Computed values

We ran DFT (PBEsol) on brownmillerite Sr2In2O5 (Ima2) (-1.5% uniaxial strain along [010]) and found that its calculated smallest valence-to-conduction band gap at the same k-point is 0.976 eV. We ran M06-HF on Li<sub>6</sub>TaBiO<sub>8</sub> (Fmm2) (-3% [010] uniaxial strain, lateral dimensions fixed) and found that its calculated smallest valence-to-conduction band gap at the same k-point is 10.39 eV. We ran HLE16 on BaAl2SnO6 (R-3) (on the lattice of BaAl2PbO6) and found that its calculated smallest valence-to-conduction band gap at the same k-point is 4.779 eV. When Cs2BaPb2Te4 (C2/m) (+1.2% shear strain between [001] and [010]) is calculated with evGW0@r2SCAN, the calculated smallest valence-to-conduction band gap at the same k-point is 1.635 eV. Experimentally, GeSe2 (P21/c) has a band gap of 2.5 eV (crystalline). We ran HSE06 hybrid DFT on GeSe2 (I-42d) and found that its calculated smallest valence-to-conduction band gap at the same k-point is 2.805 eV and its hole effective mass (harmonic mean over directions) is 0.513 m₀. When ZrPt<sub>2</sub>Se<sub>6</sub> (C2/m) ((001) in-plane biaxial strain of +2.4%) is calculated with TM, the calculated smallest valence-to-conduction band gap at the same k-point is 0.678 eV. We ran r2SCAN+rVV10 on ordered Sc<sub>0.4</sub>Al<sub>0.4</sub>Ga<sub>0.2</sub>N (R-3m) and found that its calculated smallest valence-to-conduction band gap at the same k-point is 2.580 eV. We ran HSE06 hybrid DFT on ordered AuAl<sub>0.5</sub>In<sub>0.5</sub>O<sub>2</sub> (R-3m) (constrained to the Au<sub>2</sub>AlGaO<sub>4</sub> lattice) and found that its calculated smallest valence-to-conduction band gap at the same k-point is 2.462 eV. We ran DFT (PBEsol) on α-BFO (+5.4% shear deformation between [1-100] and [11-20]) and found that its calculated smallest valence-to-conduction band gap at the same k-point is 0.844 eV. When ScLuO<sub>3</sub> (R-3c) is calculated with HSE06 hybrid DFT, the calculated smallest valence-to-conduction band gap at the same k-point is 4.696 eV. We ran HSE06+D3(BJ) on C<sub>5</sub>H<sub>10</sub>N<sub>2</sub>O<sub>5</sub> (C2/c) (at p = 1 GPa) and found that its calculated smallest valence-to-conduction band gap at the same k-point is 6.369 eV. When CaSn<sub>2</sub>O<sub>5</sub> (C2/c) is calculated with AK13, the calculated smallest valence-to-conduction band gap at the same k-point is 2.888 eV.